Calculated properties

Si vacancy near the SiO₂/relaxed Si₀.₅Ge₀.₅(001) interface, 8.9 Å deep in Si₀.₅Ge₀.₅ from interface 2, site coordinated by 2 Ge and 2 Si / HSE06 (remark: one site in one model; shallow levels aren't counted) / charge state with minimum formation energy at the Si₀.₅Ge₀.₅ VBM 0.00 e / stable charge state for the Fermi level at the Si₀.₅Ge₀.₅ conduction band minimum -2 e
a-InGaZnO (In:Ga:Zn = 2:1:2), Ga atom (bonded to 5 O; 3.70 Å from the defect) at interstitial H (charge -1; as H on metal; nearest metals In at 1.8 Å, Zn at 1.9 Å, Ga at 2.7 Å, Zn at 2.8 Å and In at 3.6 Å) / HSE06 on r²SCAN geometries (remark: such values missed their lab check; a learned potential made the glass; usually not the lowest form at this charge; includes a lasting rearrangement of the glass; the sign means little, as η is near 1) / ⁷¹Ga QCC (C_Q) 16.2 MHz
bixbyite indium oxide, Zn–vacancy defect pair (Zn_In–V_In), 6-fold O-coordinated In site (mean distance 2.18 Å) and 6-fold O-coordinated In site (mean distance 2.19 Å), total magnetic moment 3 μB for q = +1 and 2 μB for q = 0 / DD-r²SCAN + one-dimensional multiphonon theory with HSE06 coupling (remark: the same atoms are lower as another defect; the spin is unsure; the carrier changes its orbital on the way; the host also self-traps holes; from an extrapolated curve; near or past the s-wave limit, so it only shows fast capture; such values missed their lab check badly, and real capture can be far faster) / hole-capture cross section of the 0 charge state at 300 K, direct multiphonon process 7.7e-15 cm²
a-InGaZnO (In:Ga:Zn = 5:1:6), O atom (bonded to 1 In and 2 Zn; 3.37 Å from the defect) at an O vacancy holding two H (charge 0; as two H on metals; the missing O was bonded to 1 In and 2 Zn; nearest metals Zn at 1.9 Å, In at 2.1 Å, Zn at 2.1 Å, Zn at 2.8 Å and Zn at 3.0 Å) / HSE06 on r²SCAN geometries (remark: such values missed their lab check; a learned potential made the glass; includes a lasting rearrangement of the glass) / ¹⁷O quadrupole coupling constant (C_Q) 4.40 MHz
zircon-type hafnium silicate, P–Ti defect pair (P_Si–Ti_Hf), charge -2, spin 1/2, about C1 symmetry, nucleus: O with 1 Si at 1.62 Å, 1 Ti at 2.11 Å and 1 Hf at 2.21 Å, 2.11 Å from the atom with the most spin / PBEsol on HSE06 geometries / isotropic part of the ¹⁷O hyperfine tensor 6.04 MHz / axial component of the ¹⁷O hyperfine tensor, (A∥ − A_iso)/2 -1.07 MHz / net spin within the atom's Voronoi cell 0.015 electrons
interstitial C near the a-Al₂O₃/a-InGaZn₄O₇ interface, 3.5 Å into the amorphous InGaZn4O7 from interface 2, bonded to 3 O at charge +4, bonded to 1 In + 2 O at charge +2 / HISS (remark: one site in one model; one charge is only metastable; the glass itself may hold the carrier; includes a wider rearrangement of the stack; not converged with the cell's size; the same calculation in HSE06 missed its lab check) / (+4/+3) charge transition level above the a-InGaZn₄O₇ VBM 3.66 eV
Os in P63/mmc, Re on Os's site at the I2 stacking fault on (0001) / PBEsol on r²SCAN geometries (remark: not checked against measurements) / segregation energy at the site closest to the fault plane (negative = bound) 0.044 eV / segregation energy at the lowest-energy site near the fault (negative = bound) -0.011 eV
2H polytype of MoS₂ (P63/mmc) with iodine replacing 6.25% of the sulfur (2.3×10²¹ dopant atoms per cm³), bulk layered host at its undoped r2SCAN+rVV10 lattice constants, regularly spaced neutral dopants, without spin-orbit effects / HSE06 on r²SCAN+rVV10 geometries (remark: not checked against measurements) / E_C,K − E_CBM (undoped host) 0.002 eV
ScF₃(100), fivefold site, ligand transfer F* + Sn(acac)2 → acac* + SnF(acac), which hands acac to a top Sc atom (originally bonded to 5 F), in-plane supercell area: 1.62 nm2 / r²SCAN+rVV10 (remark: this method missed its lab check on barriers; a higher saddle may lie on the way; a lower path may exist; the product has a lower form; the saddle covers only a later part of the step) / E_a,overall (largest rise from any state to a later one, incl. desorption) 2.07 eV
beta-Ga2O3 in C2/m, Si on Ga's site next to interstitial O, charge +1, at a 4-fold site of Ga and a 3-fold site of O, Cs symmetry, atom: the defect's O, with 1 O and 1 Si as neighbours / r2SCAN / largest principal self-force constant with all other atoms frozen 36.6 eV/Å² / intermediate principal value of the onsite force-constant tensor Φ_ii (all other atoms clamped) 27.2 eV/Å² / minimum principal value of the onsite force-constant tensor Φ_ii (all other atoms clamped) 3.76 eV/Å²
P_Al at the RuAl(110)/α-quartz SiO₂(0001) coincidence interface with O-terminated SiO₂, solute coverage 1 atom per 1.26 nm², 10:6 coincidence cell, 0° rotation, SiO₂ strained 1.1% and -1% / PBEsol (remark: not checked against measurements; an idealized interface, with no sites tried inside the SiO2; the partner has distorted; the interface was relaxed in a higher electronic state) / segregation energy at the most stable site, relative to a substitutional site in bulk RuAl (negative = favorable segregation) -0.32 eV
adsorbate-free rutile-type SnO₂(110), ordered monolayer of the amine C12H27N (R-NH2 → RNH2*, R = dodecyl), surface density 2.33 molecules per nm², 1 in each cell / BEEF-vdW on rev-vdW-DF2 geometries (remark: this kind of calculation missed its lab check; sensitive to the slab's thickness; such changes were mostly too negative) / coating-induced vacuum level shift without band bending -2.20 eV
zincblende ZnS(110) surface with one H₂S adsorbed per surface Zn atom and 1/3 of the molecules dissociated to SH + H, band of the Zn-S stretch of SH bonded to Hf and Zn (mixed with the antisymmetric Hf-Cl stretch of Cl bonded to Hf; 2 modes per cell) at the reacting site after the step S-H* + HfCl4 → S-HfCl3* + HCl, slab model with a cell area of 1.2 nm² / r²SCAN+rVV10 (remark: not checked against measurements; the product may have lower forms) / IR intensity per cell with the field normal to the surface 32 km/mol
SiO₂ film on Si₃N₄, Si atom (bonded to 4 N at 1.73 to 1.80 Å; 1.7 Å from the defect's centre; 3.8 Å into the amorphous Si3N4 from the interface) at an N dangling bond (backed by two Si) (charge +1; spin moment 2 μB; 4.5 Å into the amorphous Si3N4 from the interface) in a stack / HSE06 ΔSCF (remark: atoms' shifts narrowly missed their lab check; one small model of the interface; the mean of any spin-split line; its carriers may lie in a trap of the stack's own; this charge may be bound only by the small cell; the frozen core made Si's shifts 12% too large in test molecules) / Si 2p core-level shift relative to the same atom in the defect-free structure 0.05 eV
reaction Cu(P(CH3)3)(Cp)* → Cu(cyclo[CCHCHCHCH])(P(CH3)3)* + H* on Al-terminated θ-CuAl2(001) precovered with 2.7 CH3CH(CH2)CH3 per nm², periodic surface cell of 1.83 square nanometres / harmonic transition-state theory on RPBE//rev-vdW-DF2 (remark: the surface itself rearranges; a bond is so stretched that an adsorbate may be little more than its pieces; the layer rearranges into a higher form than its reference, and a lower one may exist; the barrier may be far too high, as the path may not begin at the reactant's lowest pose; the search may have missed a lower arrangement of the layer; may be too fast, as any rise to the separated fragments isn't counted; the reactant is unbound in this method, so this means little) / log10 of the forward rate coefficient in s⁻¹ at 200 °C 11.4 / log10 of the forward rate coefficient in s⁻¹ at 300 °C 12.0 / log10 of the forward rate coefficient in s⁻¹ at 400 °C 12.5
orthorhombic (Pca2_1) HfO₂(111) ferroelectric capacitor with Ru(0001) electrodes at zero bias, 6 cation planes thick, hcp Ru strained to fit the film, abrupt single-domain model, polarization counted from cubic fluorite, with 1/2 F added for each outermost cation at its top interface, polarized away from the top interface / r²SCAN+rVV10 (remark: not checked against measurements) / electric field in the film perpendicular to the interfaces (positive in the polarisation direction) -1.5 MV/cm
magnesium fluoride in P4₂/mnm, rutile-type, [001] shear of (010) planes, otherwise stress-free / r2SCAN / shear stress (true) at 38.5% applied shear strain 14.1 GPa / shear stress (true) at 40.2% applied shear strain 13.9 GPa / shear stress (true) at 42% applied shear strain 13.2 GPa
amorphous phase of GeSe₂, reaction Se-Se + HBr → Se-Br + H-Se of one molecule with one Se-Se bond, typical single bond, r = 2.34 Å, attacked Se (1 Se, 1 Ge), leaving Se (1 Se, 1 Ge, 102° to the bond) / transition-state theory on r²SCAN+rVV10 (remark: not checked against measurements; a learned potential made the glass; the highest of 2 saddles; the attacked bond doesn't fully break; no tunnelling or back reaction) / pre-exponential factor including the ZPE term at 900 °C (log10 of the value in s⁻¹) 13.1
silicon- and tin-codoped HfO₂, space group Pbcn (No. 60), cation-site fractions 6.25% Si and 6.25% Sn, relaxed lattice parameters and positions (zero stress), one Hf₂₈Si₂Sn₂O₆₄ SQS, no configurational averaging / r2SCAN (remark: not checked against measurements; the polar phase is strongly distorted) / energy difference from the polar Pca2_1 phase, E − E(Pca2_1) -15.9 meV per formula unit
diamond-cubic germanium in Fd3̄m, C–N defect pair (C_Ge–N_Ge), at the measured lattice, charge -2, spin 1/2, about C1 symmetry, nucleus: N with 1 C at 1.24 Å and 1 Ge at 1.86 Å, part of the defect, 4.2 Å from the atom with the most spin / PBEsol on HSE06 geometries (remark: probably depends on the cell's size; the sign means little, as η is near 1) / ¹⁴N NQCC -2.93 MHz
the reaction BH3* → BH2* + H* on Mo(321) precovered with 3.6 N(CH3)2 per nm², 1.11 nm² cell / r²SCAN+rVV10//rev-vdW-DF2 (remark: the same calculation in rev-vdW-DF2 missed its lab check on clean surfaces' barriers; the layer rearranges into a higher form than its reference, and a lower one may exist) / reverse activation barrier from the separately adsorbed products 0.69 eV
theta-Al2O3 in C2/m, Hf on Al's site next to a vacancy of Al, charge 0, spin 1, on the Al site with 4 O at a mean 1.77 Å and the Al site with 4 O at a mean 1.77 Å, about Cs symmetry, nucleus: Al with 4 O at 1.75 to 1.79 Å, 3.17 Å from the atom with the most spin, mean of 2 alike / DD-PBE0 on HSE06 geometries (remark: the ground state is unsure) / e²qQ/h of ²⁷Al 4.73 MHz / net spin within the atom's Voronoi cell -0.001 electrons
a-InGaZnO₄ at a low density of 5.24 g/cm³, In atom (with a share of the trapped electrons; neighbours O at 2.10, 2.25, 2.26 and 2.30 Å; nearest metal In at 2.74 Å; 1.98 Å from the defect) at an O vacancy with one H 3.9 Å away (charge -1; as H on metal; the missing O was bonded to 2 In and 1 Ga; the metals nearest to the vacant site are In at 1.6 Å, In at 2.0 Å, In at 2.9 Å, In at 3.5 Å and Ga at 3.5 Å) / r²SCAN ΔSCF (remark: not checked against measurements; a learned potential made the glass; metals trap two of the electrons, and in HSE06 such forms are almost never as stable as charge +1; without the cell's charged background, about 0.2 eV higher per unit of positive charge) / ΔE_B(In 3d) with respect to the pristine-film In average -0.09 eV
O/Ir(111) with 1.3 O atoms nm⁻² adsorbed on the originally clean surface, reaction 1/2 O2(g) → O(surface), in-plane supercell area: 0.76 nm2 / rev-vdW-DF2//r²SCAN+rVV10 (remark: r2SCAN+rVV10 missed its lab check) / average ΔE of reaction over the coverage range from zero to the present coverage -1.93 eV
shorted FeCAP made of (001)-oriented Pca21 ZrO₂ and (111)-oriented, titanium-terminated TiN electrodes, monodomain film of 8 cation layers, rocksalt TiN electrodes strained to the film lattice, sharp interfaces, P relative to cubic fluorite / PBEsol with a finer k-mesh on r²SCAN+rVV10 geometries (remark: the same calculation in HSE06 missed its lab check; a band edge is near the Fermi level in r2SCAN+rVV10, so carriers may spill into the film; electrons in the film probably pin an interface's barrier) / Φ_n (P pointing toward the interface) 0.26 eV
gaseous Cu(NMe2)2, name: bis(dimethylamido)copper / binary-encounter-Bethe (BEB) theory on G0W0 levels//ωB97X-D3(BJ) (remark: not checked against measurements) / electron-impact ionisation rate coefficient for Maxwellian electrons at kT = 2 eV 1e-15 m³/s / electron-impact ionisation rate coefficient for Maxwellian electrons at kT = 3 eV 6e-15 m³/s / electron-impact ionisation rate coefficient for Maxwellian electrons at kT = 5 eV 3.2e-14 m³/s / electron-impact ionisation rate coefficient for Maxwellian electrons at kT = 10 eV 1.5e-13 m³/s
gas-phase dissociative electron attachment e⁻ + Si(OMe)3(acac) → Si(OMe)3 + acac⁻, acac: acetylacetonato / PBE0-D3(BJ)//ωB97X-D3(BJ) (remark: not checked against measurements) / reaction threshold energy from thermochemistry at 0 K 1.53 eV
Ru(0001) with 1 ML of H in fcc sites, intact adsorbed GaCl3, at a coverage of 0.99/nm² / r²SCAN on r²SCAN+rVV10 geometries / WF after adsorption 6.34 eV
HfO2/SiO2 on Si0.75Ge0.25(001) strained to Si, Si dangling bond (backed by two Ge and one O) with B in place of the Si (charge 0; 0.9 Å into the Si0.75Ge0.25 from the Si0.75Ge0.25/SiO2 interface at the channel's lower face; nearest its centre are B at 0.0 Å, O at 1.3 Å and Ge at 2.1 Å) in a stack / PBEsol on HSE06 geometries (remark: atoms' shifts narrowly missed their lab check; one small model of the interface; the alloy is an ordered stand-in) / defect-induced Si 2p BE shift without final-state effects (mean of 2 atoms 3.8 Å from the defect center, higher signed value of the 2 site types there) 0.02 eV / defect-induced O 1s BE shift in the initial-state approximation (one atom, 3.9 Å from the defect center) 0.12 eV / defect-induced Ge 2p BE shift in the initial-state approximation (one atom, 3.9 Å from the defect center) -0.05 eV / defect-induced Si 2p BE shift in the initial-state approximation (one atom, 4.0 Å from the defect center) 0.08 eV / defect-induced Si 2p BE shift in the initial-state approximation (one atom, 4.1 Å from the defect center) 0.07 eV / defect-induced O 1s BE shift in the initial-state approximation (one atom, 4.4 Å from the defect center) 0.02 eV
α-quartz SiO2 in P3221, Ge on Si's site next to interstitial Na, charge 0, spin 1/2, about C1 symmetry, nucleus: Na with 6 O at 2.19 to 2.41 Å, part of the defect, 2.76 Å from the atom with the most spin / PBEsol on HSE06 geometries (remark: this charge is never the stable one; the isotropic part lacks core polarization) / a_iso(²³Na) 3.43 MHz / ²³Na axial hyperfine parameter b (with A∥ = a + 2b) 0.42 MHz
amorphous hydrogenated silicon carbide (a-SiC:H) containing 42 at.% hydrogen (Si₄₀C₄₄H₆₀ model), reaction Si-H + H2S → Si-SH + H2 of one molecule with one Si-H bond, single site chosen for low TS energy, bond length: 1.49 Å, attacked Si coordination: 1 H + 3 C, leaving H coordination: 1 Si / r²SCAN+rVV10 (remark: this method missed its lab check on reaction energies; the glass is a bond-switching model) / ΔG of reaction with the byproduct outgassed at 25 °C, 1 bar per gas -0.31 eV / ΔG of reaction with the byproduct outgassed at 400 °C, 1 bar per gas -0.18 eV / ΔG of reaction with the byproduct outgassed at 900 °C, 1 bar per gas -0.05 eV
Al(CH3)3 adsorbed on Al/Co-terminated CoAl(110) precovered with 3.3 CH2CHCH2 per nm², 0.91 nm² cell / optB88-vdW//rev-vdW-DF2 (remark: the same calculation in rev-vdW-DF2 missed its lab check on clean surfaces) / E_ad (negative = bound) -0.90 eV